DFT results

At the GGA-PBEsol level, a substitutional Pb impurity at the In site in InGaAl4Sb6 (space group Pm) (site fraction 1/4) (remark: doubtful) shows a substitution energy of 1.01 eV.
At the PET-OMat-S (machine-learned potential) level, a substitutional Ta impurity at the Zr site (site 2 of 2) in D024 ZrPt3 (space group P6_3/mmc) (site fraction 1/8) shows a substitution energy of 1.65 eV.